## Cu$_2$GaAlO$_4$ (#164), (0001) plane strained biaxially by -3%, remaining dimensions unchanged
MACE-MPA-0+D3(BJ) (machine-learned potential) results
total energy per atom referenced to zero strain: 22.14 meV per atom
avg. in-plane stress (+ = tension): -12.24 GPa